monoclinic Al2IBr (space group C2/m, monoclinic) was studied in PET-OMat-S+D3(BJ) (machine-learned potential), where its Hill shear modulus equals 6.91 GPa, its Young's modulus (Voigt–Reuss–Hill average) equals 17.82 GPa and its Poisson's ratio (Hill) equals 0.290.
Within SevenNet-l3i5 (machine-learned potential), rhombohedral CdGeIn4O8 (space group R3m, rhombohedral) is found to have a Hill shear modulus of 34.27 GPa, a Young's modulus (Voigt–Reuss–Hill average) of 93.10 GPa, a c11 of 172.8 GPa, a c12 of 88.63 GPa, a c13 of 81.82 GPa and a c33 of 142.8 GPa.
Within PET-OMAD-S (machine-learned potential), orthorhombic In4S4TeSe (space group Imm2, orthorhombic) is found to have a Hill shear modulus of 10.55 GPa, a Young's modulus (Voigt–Reuss–Hill average) of 26.55 GPa, a max. Γ phonon freq. (computed cell) of 334.6 cm-1, a formation energy referenced to the I41md phases of In2S2Te and In2S2Se of -0.160 meV per atom, a Poisson's ratio (Hill) of 0.259 and a longitudinal acoustic velocity (polycrystalline average) of 2.754 km/s.
orthorhombic Ag4Au3 (space group Immm, orthorhombic) was studied in EAM (force field), where its Hill shear modulus equals 34.32 GPa, its Young's modulus (Voigt–Reuss–Hill average) equals 94.56 GPa, its Poisson's ratio (Hill) equals 0.378, its longitudinal acoustic velocity (polycrystalline average) equals 3.474 km/s, its polycrystalline shear wave velocity equals 1.540 km/s and its Debye temperature from elastic wave velocities equals 202.2 K.
trigonal Zn5HgSe6 (space group P3m1, trigonal) was studied in Stillinger-Weber (force field), where its Hill shear modulus equals 25.70 GPa, its Young's modulus (Voigt–Reuss–Hill average) equals 67.71 GPa, its c11 equals 102.5 GPa, its c12 equals 46.62 GPa, its c13 equals 40.68 GPa and its c33 equals 95.80 GPa.
orthorhombic HgCdMgTe3 (space group Imm2, orthorhombic) was studied in PET-MAD-S 1.6 (machine-learned potential), where its Hill shear modulus equals 10.31 GPa, its Young's modulus (Voigt–Reuss–Hill average) equals 28.34 GPa, its Poisson's ratio (Hill) equals 0.374, its longitudinal acoustic velocity (polycrystalline average) equals 2.987 km/s, its polycrystalline shear wave velocity equals 1.342 km/s and its Debye temperature from elastic wave velocities equals 138.0 K.
Cr2GaC (space group C2/m) was studied in PET-OMat-S (machine-learned potential), where its Hill shear modulus equals 57.75 GPa, its Young's modulus (Voigt–Reuss–Hill average) equals 154.2 GPa, its Poisson's ratio (Hill) equals 0.336, its longitudinal acoustic velocity (polycrystalline average) equals 5.855 km/s, its polycrystalline shear wave velocity equals 2.913 km/s and its Debye temperature from elastic wave velocities equals 433.3 K.
Within SevenNet-l3i5 (machine-learned potential), orthorhombic Zn4PtIr2 (space group Cmmm, orthorhombic) is found to have a Hill shear modulus of 45.25 GPa, a Young's modulus (Voigt–Reuss–Hill average) of 123.8 GPa, a Poisson's ratio (Hill) of 0.367, a longitudinal acoustic velocity (polycrystalline average) of 4.118 km/s, a polycrystalline shear wave velocity of 1.885 km/s and a Debye temperature from elastic wave velocities of 252.8 K.
Within PET-OMAD-S (machine-learned potential), hexagonal CdLiP (space group P63mc, hexagonal) is found to have a Hill shear modulus of 29.64 GPa, a Young's modulus (Voigt–Reuss–Hill average) of 75.69 GPa, a c11 of 108.9 GPa, a c12 of 48.10 GPa, a c13 of 27.39 GPa and a c33 of 91.48 GPa.
rhombohedral InTlSr2Cl6 (space group R3, rhombohedral) was studied in MACE-MPA-0 (machine-learned potential), where its Hill shear modulus equals 6.59 GPa, its Young's modulus (Voigt–Reuss–Hill average) equals 17.65 GPa, its c11 equals 27.91 GPa, its c12 equals 16.96 GPa, its c13 equals 14.00 GPa and its c33 equals 21.96 GPa.
rhombohedral CdHgSTe (space group R3m, rhombohedral) was studied in r²SCAN, where its Hill shear modulus equals 13.59 GPa, its Young's modulus (Voigt–Reuss–Hill average) equals 37.10 GPa, its c11 equals 67.81 GPa, its c12 equals 34.55 GPa, its c13 equals 32.73 GPa and its c33 equals 78.64 GPa.
Within PET-OMat-S (machine-learned potential), ScRhAg2 (space group I4/mmm) is found to have a Hill shear modulus of 46.57 GPa, a Young's modulus (Voigt–Reuss–Hill average) of 123.2 GPa, a c11 of 157.6 GPa, a c12 of 118.3 GPa, a c13 of 86.91 GPa and a c33 of 148.7 GPa.
Within HSE, CsKAgAs (space group Ama2) is found to have a Hill shear modulus of 6.45 GPa, a Young's modulus (Voigt–Reuss–Hill average) of 17.30 GPa, a max. Γ phonon freq. (computed cell) of 213.4 cm-1, a formation energy referenced to the Cmcm phases of Cs2AgAs and K2AgAs of 21.85 meV per atom, a Poisson's ratio (Hill) of 0.341 and a longitudinal acoustic velocity (polycrystalline average) of 2.503 km/s.
Within PET-OMAD-S (machine-learned potential), orthorhombic MgSO4 (space group Pmn21, orthorhombic) is found to have a Hill shear modulus of 46.35 GPa, a Young's modulus (Voigt–Reuss–Hill average) of 115.8 GPa, a Poisson's ratio (Hill) of 0.249, a longitudinal acoustic velocity (polycrystalline average) of 6.689 km/s, a polycrystalline shear wave velocity of 3.868 km/s and a Debye temperature from elastic wave velocities of 579.2 K.
AlB3SbAs3 (space group Pm) was studied in PET-OMat-S (machine-learned potential), where its Hill shear modulus equals 70.66 GPa, its Young's modulus (Voigt–Reuss–Hill average) equals 170.3 GPa, its Poisson's ratio (Hill) equals 0.205, its Vickers hardness H_V from an empirical formula equals 10.67 GPa, its longitudinal acoustic velocity (polycrystalline average) equals 6.262 km/s and its polycrystalline shear wave velocity equals 3.814 km/s.
trigonal Zn3Se2Te (space group P3m1, trigonal) was studied in PET-OMat-S (machine-learned potential), where its Hill shear modulus equals 24.43 GPa, its Young's modulus (Voigt–Reuss–Hill average) equals 62.96 GPa, its c11 equals 87.86 GPa, its c12 equals 32.46 GPa, its c13 equals 27.61 GPa and its c33 equals 95.35 GPa.
Within PET-OMat-S (machine-learned potential), cubic Ag5Ba (space group F-43m, cubic) is found to have a Hill shear modulus of 6.78 GPa, a Young's modulus (Voigt–Reuss–Hill average) of 19.51 GPa, a c11 of 61.23 GPa, a c12 of 48.38 GPa, a c44 of 7.03 GPa and a Poisson's ratio (Hill) of 0.438.
Within GGA-PBEsol, SrBaSi (space group P42/mmc) is found to have a Hill shear modulus of 12.32 GPa, a Young's modulus (Voigt–Reuss–Hill average) of 31.82 GPa, a c11 of 41.39 GPa, a c12 of 23.41 GPa, a c13 of 11.85 GPa and a c33 of 51.11 GPa.
cubic CdFrCl3 (space group Pm-3m, cubic) was studied in GGA-PBEsol, where its Hill shear modulus equals 16.74 GPa, its Young's modulus (Voigt–Reuss–Hill average) equals 43.50 GPa, its c11 equals 64.11 GPa, its c12 equals 22.04 GPa and its c44 equals 14.36 GPa.
Ga2Al4P3As3 (space group P3m1) was studied in PET-MAD-S 1.6 (machine-learned potential), where its Hill shear modulus equals 44.21 GPa, its Young's modulus (Voigt–Reuss–Hill average) equals 110.5 GPa, its c11 equals 138.4 GPa, its c12 equals 48.77 GPa, its c13 equals 31.64 GPa and its c33 equals 163.1 GPa.
Within Stillinger-Weber (force field), Cd2Zn4S3Se3 (space group P3m1) is found to have a Hill shear modulus of 34.69 GPa, a Young's modulus (Voigt–Reuss–Hill average) of 89.69 GPa, a c11 of 115.5 GPa, a c12 of 50.74 GPa, a c13 of 46.35 GPa and a c33 of 131.9 GPa.
orthorhombic PbInFe2 (space group Imm2, orthorhombic) was studied in PET-OMat-S (machine-learned potential), where its Hill shear modulus equals 35.34 GPa, its Young's modulus (Voigt–Reuss–Hill average) equals 91.11 GPa, its max. Γ phonon freq. (computed cell) equals 232.2 cm-1, its formation energy referenced to the P6/mmm phases of FeIn and FePb equals -21.36 meV per atom, its Poisson's ratio (Hill) equals 0.289 and its longitudinal acoustic velocity (polycrystalline average) equals 3.536 km/s.
Within PET-MAD-S 1.6 (machine-learned potential), LiSr2CuAs2 (space group P-6m2) is found to have a Hill shear modulus of 40.08 GPa, a Young's modulus (Voigt–Reuss–Hill average) of 95.01 GPa, a c11 of 117.2 GPa, a c12 of 22.26 GPa, a c13 of 24.47 GPa and a c33 of 81.36 GPa.
Within SevenNet-l3i5 (machine-learned potential), rhombohedral Zn4NiY (space group R3m, rhombohedral) (remark: doubtful: the cell is unstable against strain in DFT) is found to have a Hill shear modulus of 12.05 GPa, a Young's modulus (Voigt–Reuss–Hill average) of 34.52 GPa, a c11 of 95.67 GPa, a c12 of 78.50 GPa, a c13 of 69.96 GPa and a c33 of 144.7 GPa.
Within PET-OMat-S (machine-learned potential), Pd4AuGaP (space group P4/mmm) is found to have a Hill shear modulus of 49.58 GPa, a Young's modulus (Voigt–Reuss–Hill average) of 134.0 GPa, a c11 of 201.2 GPa, a c12 of 147.9 GPa, a c13 of 104.3 GPa and a c33 of 240.2 GPa.
Within PET-OMAD-S (machine-learned potential), ScPd2Ga (space group P4/mmm) is found to have a Hill shear modulus of 29.00 GPa, a Young's modulus (Voigt–Reuss–Hill average) of 80.74 GPa, a c11 of 136.3 GPa, a c12 of 114.3 GPa, a c13 of 116.5 GPa and a c33 of 165.5 GPa.
CoWMo6 (space group C2/m) was studied in PET-OMat-S (machine-learned potential) (remark: not the ground state), where its Hill shear modulus equals 101.3 GPa, its Young's modulus (Voigt–Reuss–Hill average) equals 265.4 GPa, its max. Γ phonon freq. (computed cell) equals 253.2 cm-1, its Poisson's ratio (Hill) equals 0.310, its longitudinal acoustic velocity (polycrystalline average) equals 5.757 km/s and its polycrystalline shear wave velocity equals 3.021 km/s.
rhombohedral Ta2AgLiO6 (space group R3, rhombohedral) was studied in MACE-MPA-0 (machine-learned potential), where its Hill shear modulus equals 64.77 GPa, its Young's modulus (Voigt–Reuss–Hill average) equals 163.0 GPa, its max. Γ phonon freq. (computed cell) equals 889.2 cm-1, its formation energy referenced to the R3c phases of LiTaO3 and AgTaO3 equals 15.24 meV per atom, its Poisson's ratio (Hill) equals 0.258 and its longitudinal acoustic velocity (polycrystalline average) equals 4.991 km/s.
Ga5NPAs3 (space group Cm) was studied in PET-OMat-S (machine-learned potential), where its Hill shear modulus equals 47.16 GPa, its Young's modulus (Voigt–Reuss–Hill average) equals 116.1 GPa, its Poisson's ratio (Hill) equals 0.231, its Vickers hardness H_V from an empirical formula equals 7.121 GPa, its longitudinal acoustic velocity (polycrystalline average) equals 5.156 km/s and its polycrystalline shear wave velocity equals 3.051 km/s.
Ti2InSb3 (space group P-4m2) was studied in PET-OMAD-S (machine-learned potential), where its Hill shear modulus equals 55.17 GPa, its Young's modulus (Voigt–Reuss–Hill average) equals 138.2 GPa, its c11 equals 149.1 GPa, its c12 equals 83.24 GPa, its c13 equals 48.03 GPa and its c33 equals 182.4 GPa.
Within SevenNet-0 (machine-learned potential), tetragonal CoRhYP2 (space group I-4m2, tetragonal) (remark: not the ground state) is found to have a Hill shear modulus of 47.07 GPa, a Young's modulus (Voigt–Reuss–Hill average) of 128.2 GPa, a c11 of 230.1 GPa, a c12 of 112.7 GPa, a c13 of 123.8 GPa and a c33 of 213.2 GPa.
Within SevenNet-l3i5 (machine-learned potential), tetragonal ZnRhCuTa (space group I-4m2, tetragonal) is found to have a Hill shear modulus of 23.57 GPa, a Young's modulus (Voigt–Reuss–Hill average) of 67.78 GPa, a c11 of 210.2 GPa, a c12 of 152.6 GPa, a c13 of 178.2 GPa and a c33 of 192.7 GPa.